InGaZnO₄ in a low-density amorphous state at 5.53 g/cm³, O atom (bonded to 1 In, 1 Ga and 1 Zn at 1.83 to 2.07 Å), defect-free, quenched sample 8 | DFT-r2SCAN (remark: such values missed their lab check; a learned potential made the glass) | NQCC C_Q for ¹⁷O: 5.12 MHz | η_Q: 0.70
amorphous In-Ga oxide (In:Ga = 1:2), O atom (bonded to 3 Ga at 1.85 to 1.98 Å), defect-free, quenched sample 2 | DFT-r2SCAN (remark: such values missed their lab check; a learned potential made the glass) | NQCC C_Q for ¹⁷O: 6.54 MHz | η_Q: 0.49
amorphous ternary oxide containing indium and gallium in a mole ratio of 1 to 1, O atom (bonded to 1 In and 3 Ga; 2.39 Å from the defect) at an O vacancy holding one H (charge +1; as H on metal; the missing O was bonded to 2 In and 2 Ga; nearest metals In at 2.2 Å, Ga at 2.4 Å, Ga at 2.4 Å, In at 2.8 Å and Ga at 3.4 Å) | HSE06 on r2SCAN geometries (remark: such values missed their lab check; a learned potential made the glass; the sign means little, as η is near 1) | NQCC C_Q for ¹⁷O: 4.69 MHz
amorphous 2:1:1 indium-gallium-zinc oxide, O atom (bonded to 2 In, 1 Ga and 1 Zn at 1.87 to 2.63 Å), defect-free, quenched sample 4 | r2SCAN with semicore states (remark: such values missed their lab check; a learned potential made the glass; the sign means little, as η is near 1) | NQCC C_Q for ¹⁷O: 3.87 MHz
amorphous 4:2:3 indium-gallium-zinc oxide, O atom (bonded to 1 Ga and 1 Zn; to 1 In, 1 Ga and 1 Zn without the defect; 2.16 Å from the defect) at an O vacancy (charge +2; the missing O was bonded to 1 In, 2 Ga and 1 Zn; nearest metals In at 2.2 Å, Ga at 2.2 Å, Ga at 2.4 Å, Zn at 3.1 Å and Ga at 3.2 Å) | HSE06 on r2SCAN geometries (remark: such values missed their lab check; a learned potential made the glass; the structure isn't a minimum in HSE06; the sign means little, as η is near 1) | NQCC C_Q for ¹⁷O: 4.69 MHz
amorphous 5:1:3 indium-gallium-zinc oxide, O atom (bonded to 3 In and 1 Ga; 3.70 Å from the defect) at interstitial H (charge -1; as H on metal; nearest metals In at 1.9 Å, In at 1.9 Å, In at 2.5 Å, In at 2.8 Å and Zn at 3.3 Å) | HSE06 on r2SCAN geometries (remark: such values missed their lab check; a learned potential made the glass; usually not the lowest form at this charge) | NQCC C_Q for ¹⁷O: 2.84 MHz
amorphous ternary oxide containing indium and zinc in a mole ratio of 1 to 1, O atom (bonded to 2 In and 2 Zn; 3.58 Å from the defect) at an O vacancy (charge +2; the missing O was bonded to 4 In; nearest metals In at 2.3 Å, In at 2.3 Å, In at 2.3 Å, In at 2.5 Å and In at 3.3 Å) | LAK on r2SCAN geometries (remark: such values missed their lab check; a learned potential made the glass; the structure isn't a minimum in HSE06; includes a lasting rearrangement of the glass) | NQCC C_Q for ¹⁷O: 2.91 MHz
amorphous In-Ga-Zn oxide (In:Ga:Zn = 2:1:2), O atom (bonded to 2 In, 1 Ga and 1 Zn; 3.99 Å from the defect) at interstitial H (charge -1; as H on metal; nearest metals In at 1.8 Å, Zn at 1.8 Å, In at 3.0 Å, Zn at 3.1 Å and Zn at 3.2 Å) | HSE06 on r2SCAN geometries (remark: such values missed their lab check; a learned potential made the glass; usually not the lowest form at this charge) | NQCC C_Q for ¹⁷O: -2.26 MHz
amorphous In-Ga-Zn oxide (In:Ga:Zn = 1:2:1), O atom (bonded to 2 In and 1 Ga; to 2 In and 2 Ga without the defect; 3.34 Å from the defect) at an O vacancy (charge +2; the missing O was bonded to 1 In, 2 Ga and 1 Zn; nearest metals Ga at 2.4 Å, Zn at 2.5 Å, In at 2.5 Å, Ga at 2.8 Å and Ga at 3.6 Å) | LAK on r2SCAN geometries (remark: such values missed their lab check; a learned potential made the glass) | NQCC C_Q for ¹⁷O: -1.71 MHz
amorphous ternary oxide containing gallium and zinc in a mole ratio of 1 to 1, O atom (bonded to 4 Zn at 1.94 to 2.11 Å), defect-free, quenched sample 2 | DFT-r2SCAN (remark: such values missed their lab check; a learned potential made the glass) | NQCC C_Q for ¹⁷O: -2.80 MHz | η_Q: 0.42
amorphous 1:3:2 indium-gallium-zinc oxide, O atom (bonded to 1 Ga and 2 Zn; to 1 In, 1 Ga and 1 Zn without the defect; 2.84 Å from the defect) at interstitial H (charge +1; as a hydroxyl; nearest metals Ga at 2.3 Å, Zn at 2.7 Å, In at 2.7 Å, Ga at 2.9 Å and In at 2.9 Å) | DFT-r2SCAN (remark: such values missed their lab check; a learned potential made the glass) | NQCC C_Q for ¹⁷O: 4.36 MHz | η_Q: 0.28
amorphous 1:1:2 indium-gallium-zinc oxide, O atom (bonded to 2 Ga and 1 Zn; 2.59 Å from the defect) at interstitial H (charge -1; as H on metal; nearest metals Ga at 1.6 Å, Ga at 2.4 Å, In at 2.4 Å, Zn at 2.5 Å and Zn at 3.2 Å) | LAK on r2SCAN geometries (remark: such values missed their lab check; a learned potential made the glass; usually not the lowest form at this charge) | NQCC C_Q for ¹⁷O: 6.58 MHz
amorphous In-Ga oxide (In:Ga = 1:5), O atom (bonded to 3 Ga; 3.20 Å from the defect) at interstitial H (charge -1; as a hydroxyl; nearest metals Ga at 2.4 Å, Ga at 2.7 Å, In at 2.7 Å, Ga at 2.9 Å and Ga at 3.6 Å) | HSE06 on r2SCAN geometries (remark: such values missed their lab check; a learned potential made the glass; metals trap two of the electrons, and in HSE06 such forms are almost never as stable as charge +1; includes a lasting rearrangement of the glass) | NQCC C_Q for ¹⁷O: 5.37 MHz
amorphous ternary oxide containing gallium and zinc in a mole ratio of 1 to 2, O atom (bonded to 1 Ga and 3 Zn; 3.25 Å from the defect) at interstitial H (charge -1; as a hydroxyl; nearest metals Ga at 2.4 Å, Zn at 2.5 Å, Zn at 2.5 Å, Zn at 2.6 Å and Zn at 3.0 Å) | DFT-r2SCAN (remark: such values missed their lab check; a learned potential made the glass; it may ionize in a larger cell; metals trap two of the electrons, and in HSE06 such forms are almost never as stable as charge +1) | NQCC C_Q for ¹⁷O: 1.93 MHz | η_Q: 0.78
amorphous 4:1:1 indium-gallium-zinc oxide, O atom (bonded to 3 In; 2.58 Å from the defect) at interstitial H (charge +1; as a hydroxyl; nearest metals In at 2.6 Å, In at 2.6 Å, In at 2.7 Å, In at 3.2 Å and In at 3.5 Å) | HSE06 on r2SCAN geometries (remark: such values missed their lab check; a learned potential made the glass; the structure isn't a minimum in HSE06) | NQCC C_Q for ¹⁷O: 4.59 MHz
amorphous 3:2:1 indium-gallium-zinc oxide, O atom (bonded to 2 In and 1 Zn at 2.06 to 2.08 Å), defect-free, quenched sample 1 | LAK on r2SCAN geometries (remark: such values missed their lab check; a learned potential made the glass) | NQCC C_Q for ¹⁷O: 4.13 MHz